DFT results

| Formula | Space group | System | Theory | Remark | Result |
|---|---|---|---|---|---|
| bixbyite In₂O₃ | Ia3̄ | Mn-on-In substitution, charge 0, spin 2, on the In site with 6 O at a mean 2.19 Å, about C2 symmetry, nucleus: In with 6 O at 2.10 to 2.23 Å, 3.87 Å from the atom with the most spin, mean of 2 alike | DFT-HSE06 | the sign means little, as η is near 1 | C_Q(¹¹⁵In) 134 MHz; η_Q 0.99 |
| InGaZnO₄ | P2/m | Tc-on-Ga substitution, Ga and Zn ordered in rows, charge +2, spin 1, about Cs symmetry, nucleus: In with 6 O at 2.15 to 2.31 Å, 3.67 Å from the atom with the most spin | DFT-HSE06 | - | C_Q(¹¹⁵In) 220 MHz; η_Q 0.49; ∫(ρ↑ − ρ↓) dV over the atom's Voronoi cell 0.004 electrons; PAW-sphere s spin population of the atom 0.001 electrons; p-orbital spin population in the atom's PAW sphere 0.002 electrons; d contribution to the site's PAW-sphere spin magnetisation 0.001 electrons |